Simulation summary

At the r2SCAN ΔSCF level, a Ga atom (with a share of the trapped electrons; neighbours O at 1.90, 1.92 and 1.94 Å; nearest metal Ga at 2.55 Å; 2.93 Å from the defect) at interstitial H (charge -1; as a hydroxyl; nearest metals Zn at 2.5 Å, Zn at 2.7 Å, Zn at 2.8 Å, Ga at 2.9 Å and Ga at 3.0 Å) in Ga-Zn-O in the amorphous phase (Ga:Zn at. ratio 1:2) (remark: not checked against measurements; a learned potential made the glass; it may ionize in a larger cell; metals trap two of the electrons, and in HSE06 such forms are almost never as stable as charge +1; without the cell's charged background, about 0.2 eV higher per unit of positive charge) shows a Ga 2p BE shift vs. mean Ga BE of the defect-free film of -1.26 eV.

According to LAK ΔSCF on r2SCAN geometries, a Ga atom (neighbours O at 1.88, 1.88, 1.93 and 1.97 Å; H at 1.69 Å; nearest metal Ga at 2.79 Å; 1.69 Å from the defect) at interstitial H (charge -1; as H on metal; nearest metals Ga at 1.7 Å, Ga at 1.8 Å, Ga at 2.3 Å, Ga at 2.8 Å and In at 3.3 Å) in In-Ga-O in the amorphous phase (In:Ga at. ratio 1:5) (remark: not checked against measurements; a learned potential made the glass; usually not the lowest form at this charge; without the cell's charged background, about 0.2 eV higher per unit of positive charge) has a Ga 2p BE shift vs. mean Ga BE of the defect-free film of -0.44 eV.